formula; system; theory; remark; result
amorphous mixed oxide of indium, gallium and zinc in the atomic proportions 1:3:2; "O atom (neighbours Ga at 1.92 Å (which has 3 O), Zn at 2.01 Å (5 O), Zn at 2.07 Å (4 O), In at 2.26 Å (6 O); 3.02 Å from the defect) at an O vacancy holding one H (charge 0; as H on metal; the missing O was bonded to 1 In, 1 Ga and 1 Zn; nearest metals Zn at 1.8 Å, Ga at 1.8 Å, In at 2.5 Å, Ga at 3.1 Å and Zn at 3.2 Å)"; r²SCAN; "a learned potential made the glass; this form is never the stable one in HSE06"; "s-projected atomic spin population (PAW sphere) 0.007 electrons; spin-up minus spin-down p occupancy of the atom's PAW sphere 0.050 electrons"
glassy Ga₂O₃; "Ga atom (neighbours O at 1.82, 1.82, 1.89 and 1.92 Å; nearest metal Ga at 2.87 Å; 3.89 Å from the defect) at an O vacancy (charge +1; the missing O was bonded to 3 Ga; nearest metals Ga at 1.9 Å, Ga at 2.0 Å, Ga at 2.2 Å, Ga at 3.1 Å and Ga at 3.3 Å)"; HSE06 on r²SCAN geometries; "a learned potential made the glass; this form is never the stable one in HSE06"; "s-projected atomic spin population (PAW sphere) 0.003 electrons; spin-up minus spin-down p occupancy of the atom's PAW sphere 0.003 electrons; d contribution to the atomic spin moment inside the PAW sphere 0.001 electrons"
amorphous In-Ga oxide (In:Ga = 1:5); "Ga atom (neighbours O at 1.80, 1.83, 1.88 and 1.89 Å; nearest metal Ga at 3.05 Å; 4.66 Å from the defect) at an O vacancy (charge +1; the missing O was bonded to 3 Ga; nearest metals Ga at 1.8 Å, Ga at 1.8 Å, Ga at 2.1 Å, Ga at 3.6 Å and Ga at 3.7 Å)"; LAK on r²SCAN geometries; "a learned potential made the glass; this form is never the stable one in HSE06"; "s-projected atomic spin population (PAW sphere) 0.004 electrons; spin-up minus spin-down p occupancy of the atom's PAW sphere 0.003 electrons; d contribution to the atomic spin moment inside the PAW sphere 0.001 electrons"
amorphous InGaZnO4 of low density (5.53 g/cm³); "In atom (neighbours O at 2.03, 2.07, 2.17, 2.18 and 2.23 Å; nearest metal Ga at 2.94 Å; 2.26 Å from the defect) at an O vacancy (charge +1; the missing O was bonded to 3 In and 1 Ga; nearest metals Ga at 1.8 Å, In at 2.3 Å, In at 2.5 Å, In at 2.7 Å and Ga at 3.3 Å)"; LAK on r²SCAN geometries; "a learned potential made the glass; this form is never the stable one in HSE06"; "s-projected atomic spin population (PAW sphere) -0.002 electrons; spin-up minus spin-down p occupancy of the atom's PAW sphere 0.000 electrons; d contribution to the atomic spin moment inside the PAW sphere 0.004 electrons"
amorphous In-Ga-Zn oxide (In:Ga:Zn = 3:1:1); "In atom (neighbours O at 2.06, 2.07, 2.13, 2.14 and 2.24 Å; nearest metal In at 3.18 Å; 4.23 Å from the defect) at an O vacancy (charge +1; the missing O was bonded to 2 In and 1 Zn; nearest metals In at 1.5 Å, In at 2.5 Å, Zn at 2.7 Å, Ga at 3.2 Å and In at 3.5 Å)"; r²SCAN; "a learned potential made the glass; this form is never the stable one in HSE06"; "s-projected atomic spin population (PAW sphere) 0.001 electrons; spin-up minus spin-down p occupancy of the atom's PAW sphere -0.001 electrons; d contribution to the atomic spin moment inside the PAW sphere 0.000 electrons"
amorphous In-Ga-Zn oxide (In:Ga:Zn = 1:2:1); "Ga atom (neighbours O at 1.88, 1.91, 1.93, 1.99 and 1.99 Å; nearest metal In at 2.71 Å; 4.28 Å from the defect) at an O vacancy (charge +1; the missing O was bonded to 3 Ga; nearest metals Ga at 1.7 Å, Ga at 1.9 Å, Ga at 2.6 Å, Ga at 3.4 Å and Zn at 3.4 Å)"; LAK on r²SCAN geometries; "a learned potential made the glass; this form is never the stable one in HSE06"; "s-projected atomic spin population (PAW sphere) 0.001 electrons; spin-up minus spin-down p occupancy of the atom's PAW sphere 0.002 electrons; d contribution to the atomic spin moment inside the PAW sphere 0.001 electrons"
amorphous mixed oxide of indium, gallium and zinc in the atomic proportions 1:1:2; "O atom (neighbours Ga at 1.91 Å (which has 4 O), Zn at 1.93 Å (3 O), Zn at 2.17 Å (4 O), In at 2.58 Å (6 O); 2.42 Å from the defect) at interstitial H (charge 0; as H on metal; nearest metals Zn at 1.8 Å, Zn at 1.8 Å, Ga at 2.5 Å, Zn at 2.9 Å and Zn at 3.0 Å)"; r²SCAN; "a learned potential made the glass; the structure isn't a minimum in HSE06; this form is never the stable one in HSE06"; "s-projected atomic spin population (PAW sphere) 0.004 electrons; spin-up minus spin-down p occupancy of the atom's PAW sphere 0.097 electrons"
amorphous mixed oxide of indium, gallium and zinc in the atomic proportions 5:1:6; "O atom (neighbours Ga at 1.87 Å (which has 3 O), In at 2.23 Å (5 O), In at 2.29 Å (6 O), In at 2.32 Å (6 O); 2.68 Å from the defect) at an O vacancy (charge +1; the missing O was bonded to 2 In, 1 Ga and 1 Zn; nearest metals Ga at 1.8 Å, In at 2.0 Å, Zn at 2.4 Å, In at 2.7 Å and In at 3.6 Å)"; LAK on r²SCAN geometries; "a learned potential made the glass; this form is never the stable one in HSE06"; "s-projected atomic spin population (PAW sphere) 0.005 electrons; spin-up minus spin-down p occupancy of the atom's PAW sphere 0.070 electrons"
amorphous Ga-Zn oxide (Ga:Zn = 5:1); "Zn atom (neighbours O at 1.97, 1.98, 1.99, 2.20 and 2.33 Å; nearest metal Ga at 2.90 Å; 4.15 Å from the defect) at an O vacancy holding one H (charge 0; as H on metal; the missing O was bonded to 2 Ga and 1 Zn; nearest metals Ga at 1.7 Å, Ga at 1.8 Å, Zn at 2.4 Å, Ga at 2.9 Å and Ga at 3.1 Å)"; LAK on r²SCAN geometries; "a learned potential made the glass; this form is never the stable one in HSE06"; "s-projected atomic spin population (PAW sphere) 0.002 electrons; spin-up minus spin-down p occupancy of the atom's PAW sphere 0.002 electrons; d contribution to the atomic spin moment inside the PAW sphere 0.002 electrons"
amorphous mixed oxide of indium, gallium and zinc in the atomic proportions 4:1:1; "In atom (neighbours O at 2.16, 2.18, 2.25, 2.26 and 2.29 Å; nearest metal Ga at 3.03 Å; 1.85 Å from the defect) with the most spin in its sphere at an O vacancy (charge +1; the missing O was bonded to 2 In and 1 Ga; nearest metals In at 1.9 Å, In at 2.0 Å, Ga at 2.8 Å, In at 3.2 Å and In at 4.0 Å)"; LAK on r²SCAN geometries; "a learned potential made the glass; it may ionize in a larger cell; this form is never the stable one in HSE06"; "s-projected atomic spin population (PAW sphere) 0.081 electrons; spin-up minus spin-down p occupancy of the atom's PAW sphere 0.048 electrons; d contribution to the atomic spin moment inside the PAW sphere 0.007 electrons"
amorphous GaZnO_x (Ga/Zn = 1/2); "O atom (neighbours Ga at 1.85 Å (which has 4 O), Zn at 1.89 Å (4 O), Zn at 1.93 Å (3 O); 3.22 Å from the defect) at an O vacancy holding one H (charge 0; as H on metal; the missing O was bonded to 1 Ga and 3 Zn; nearest metals Ga at 1.8 Å, Zn at 2.1 Å, Zn at 2.2 Å, Zn at 3.0 Å and Ga at 3.3 Å)"; r²SCAN; "a learned potential made the glass; this form is never the stable one in HSE06"; "s-projected atomic spin population (PAW sphere) 0.006 electrons; spin-up minus spin-down p occupancy of the atom's PAW sphere 0.048 electrons"
amorphous mixed oxide of indium, gallium and zinc in the atomic proportions 3:1:2; "O atom (neighbours Ga at 1.85 Å (which has 4 O), Zn at 1.90 Å (4 O), Zn at 2.00 Å (4 O); 2.37 Å from the defect) at interstitial H (charge 0; as H on metal; nearest metals Zn at 1.9 Å, In at 2.0 Å, Ga at 2.6 Å, In at 2.9 Å and Zn at 3.0 Å)"; LAK on r²SCAN geometries; "a learned potential made the glass; the structure isn't a minimum in HSE06; this form is never the stable one in HSE06"; "s-projected atomic spin population (PAW sphere) 0.003 electrons; spin-up minus spin-down p occupancy of the atom's PAW sphere 0.106 electrons"
amorphous InZnO_x (In/Zn = 2/1); "H atom (neighbours In at 1.91 Å (which has 3 O), Zn at 1.99 Å (4 O), Zn at 2.07 Å (4 O); nearest O at 2.47 and 2.48 Å) at an O vacancy holding one H (charge 0; as H on metal; the missing O was bonded to 3 In; nearest metals In at 2.0 Å, In at 2.0 Å, In at 2.7 Å, In at 3.4 Å and In at 3.5 Å)"; HSE06 on r²SCAN geometries; "a learned potential made the glass; it may ionize in a larger cell; this form is never the stable one in HSE06"; s-projected atomic spin population (PAW sphere) 0.012 electrons
amorphous mixed oxide of indium, gallium and zinc in the atomic proportions 2:1:1; "O atom (neighbours Zn at 1.97 Å (which has 4 O), In at 2.15 Å (4 O), In at 2.16 Å (5 O), In at 2.44 Å (6 O); 2.57 Å from the defect) at interstitial H (charge 0; as H on metal; nearest metals Zn at 1.8 Å, Zn at 1.9 Å, In at 2.0 Å, Zn at 2.4 Å and Ga at 3.2 Å)"; HSE06 on r²SCAN geometries; "a learned potential made the glass; this form is never the stable one in HSE06"; "s-projected atomic spin population (PAW sphere) 0.003 electrons; spin-up minus spin-down p occupancy of the atom's PAW sphere 0.083 electrons"